Computed values

According to r2SCAN, Rb3NiO2 (P42/mnm) has a magnetic moment per atom of 0.17 μ_B/atom.

At the vdW-DF3-opt2 level, OsTeS (P213) shows a magnetic moment per atom of 0.00 μ_B/atom.